Calculated properties

| formula | case | functional | remark | result |
|---|---|---|---|---|
| gaseous SiHCl | name: chlorosilylene | B2GP-PLYP-D3(BJ)//ωB97X-D3(BJ) | - | vertical IE 9.37 eV; adiabatic ionization energy (AIE) 9.01 eV; adiabatic electron affinity EA_ad 1.12 eV |
| gaseous MoCp | name: (cyclopentadienyl)molybdenum | B2GP-PLYP-D3(BJ)//ωB97X-D3(BJ) | - | vertical IE 6.09 eV |
| gaseous SiMe2F2 | name: difluorodimethylsilane | ωB97M-V//ωB97X-D3(BJ) | not checked against measurements | vertical IE 11.35 eV; adiabatic ionization energy (AIE) 10.55 eV |
| gaseous 1,3-C4F6 | name: hexafluoro-1,3-butadiene | ωB97M-V//ωB97X-D3(BJ) | unsure, as CCSD(T) disagrees | vertical IE 9.90 eV |
| gaseous InMe2(iPr) | name: isopropyldimethylindium | CCSD(T)//ωB97X-D3(BJ) | not checked against measurements | vertical IE 8.34 eV; adiabatic ionization energy (AIE) 7.34 eV; adiabatic electron affinity EA_ad 0.38 eV; vertical electron detachment energy of the anion 1.05 eV |
| gaseous ZnCl2(NH3) | name: amminedichlorozinc | B2GP-PLYP-D3(BJ)//ωB97X-D3(BJ) | not checked against measurements | vertical IE 10.68 eV; adiabatic ionization energy (AIE) 9.89 eV; EA (vertical) 0.17 eV; adiabatic electron affinity EA_ad 0.42 eV; vertical electron detachment energy of the anion 1.73 eV |
| gaseous Si(vinyl)F2 | name: difluoro(vinyl)silicon | B2GP-PLYP-D3(BJ)//ωB97X-D3(BJ) | not checked against measurements | vertical IE 8.75 eV; adiabatic ionization energy (AIE) 7.41 eV; EA (vertical) 0.99 eV; adiabatic electron affinity EA_ad 1.68 eV; vertical electron detachment energy of the anion 2.37 eV |
| gaseous HNO | name: nitroxyl | r²SCAN-D4//ωB97X-D3(BJ) | not checked against measurements | vertical IE 10.32 eV; adiabatic ionization energy (AIE) 9.97 eV; adiabatic electron affinity EA_ad 0.59 eV; vertical electron detachment energy of the anion 1.00 eV |